Simulation summary

crystal & case & functional & remark & Cu–O bond length [angstrom] & r(Cu_surf–O_ads) [angstrom] \\
\hline
bare Cu2O(111) & surface Cu atom (bonded to O, and to O of the adsorbate; 0.6 Å below the adsorbate-free surface's top heavy atom; one of 2 alike) beside reacted hexafluoroacetylacetone (enol) (split into C5HF6O2 (on Cu) and H (on O)), coverage 0.81 per nm² & r2SCAN+rVV10 & another termination may be more stable; the surface is metastable, as it has a lower form; includes a rearrangement of the slab; other products may be lower & 1.86 & 1.89 \\